## Ca(HSeO$_3$)$_2$·H$_2$O (P-1)
r²SCAN results
density of states effective mass for electrons: 2.6 m_e
effective density of states in the conduction band at 300 K: 1e+20 cm^-3
CB1–CB2 separation: 0.36 eV
valence-band hole effective mass: 8.5 m_e
hole DOS effective mass: 9.4 m_e
effective density of states in the valence band at 300 K: 7.2e+20 cm^-3

## Bi$_2$PdZrO$_6$ (bismuth palladium zirconium oxide) (C2)
r²SCAN results
occupation n_6s per Bi atom: 1.8
band center ε_6s − E$_{VBM}$ of occupied Bi states: -8.95 eV
occupation n_6p per Bi atom: 1.3
band center ε_6p − E$_{VBM}$ of occupied Bi states: -4.37 eV
occupation n_4d per Pd atom: 8.5
band center ε_4d − E$_{VBM}$ of occupied Pd states: -2.17 eV

## Ba2Rh2SnSi (P4mm)
r2SCAN+rVV10 results
elastic constant C$_{11}$: 88.9 GPa
elastic constant C$_{12}$: 32.3 GPa
elastic constant C$_{13}$: 15.7 GPa
elastic constant C$_{33}$: 26.8 GPa
elastic constant C$_{44}$: 10.3 GPa
elastic constant C$_{66}$: 50.4 GPa

## half-Heusler UPtSn
r²SCAN results
occupation n_5s per Sn atom: 1.3
Sn 5s-band center vs. E$_F$ (occupied states): -7.44 eV
occupation n_5p per Sn atom: 2.7
Sn 5p-band center vs. E$_F$ (occupied states): -2.49 eV

## Y8RuIn2 (C2/m)
r²SCAN results
mean Bader charge on yttrium atoms: 1.10 e
mean Bader charge on ruthenium atoms: -3.66 e
mean Bader charge on indium atoms: -2.59 e

## intermetallic Zr$_2$AgGa$_3$ (Cm)
r²SCAN results
ρλ product along the least favorable axis: 33.3 ×10⁻¹⁶ Ω m²

## Nb14MoAl (P4/mmm)
r²SCAN results
lightness (L*): 81
redness (a*): 5
b*: 3
metric chroma C*$_{ab}$: 5

## potassium hexafluoroiridate(IV) (P-3m1)
r²SCAN results
remark: elastically unstable
elastic constant C$_{11}$: 33.5 GPa
elastic constant C$_{12}$: 48.7 GPa
elastic constant C$_{13}$: 22.3 GPa
elastic constant C$_{33}$: 48.1 GPa
elastic constant C$_{44}$: 12.9 GPa
elastic constant C$_{14}$: -2.0 GPa